Simulation summary

freestanding (100)-oriented ZrO2 thin film 6 cation layers thick, cut from the ferroelectric orthorhombic Pca2_1 phase, polar c axis, coverage of 2 NH3 per 26 Å² on each face; r²SCAN on r²SCAN+rVV10 geometries (remark: not checked against measurements); surface energy (mean of both faces, relative to the crystal and free NH3 at 0 K) 0.48 J/m2; energy relative to the bulk monoclinic (P21/c) phase and free NH3 at 0 K 179.0 meV per cation; energy of the crystal that it was cut from relative to the bulk monoclinic (P21/c) phase 50.0 meV per cation; energy change from the bare film (per NH3 taken up, negative if favorable) -0.822 eV
freestanding (010)-oriented Hf0.5Zr0.5O2 thin film 6 cation layers thick, cut from the ferroelectric orthorhombic Pca2_1 phase, P ∥ c, alternating Hf/Zr planes, 1 H2O(ads)/27 Å² on each face; one-shot HSE06 on r²SCAN+rVV10 orbitals and geometries (remark: the same calculation in r2SCAN+rVV10 missed its lab check); surface energy (mean of both faces, relative to the crystal and free H2O at 0 K) 0.78 J/m2; energy change from the bare film (per H2O taken up, negative if favorable) -1.740 eV
slab model of the monoclinic HfO2 (-111) surface (P21/c, free-standing, 10 cation layers), bare surfaces; PBEsol on r²SCAN+rVV10 geometries (remark: not checked against measurements); surface energy (mean of both faces) 1.17 J/m2; energy relative to the bulk monoclinic (P21/c) phase 159.7 meV per cation; magnitude of the difference between its faces' vacuum levels 0.00 eV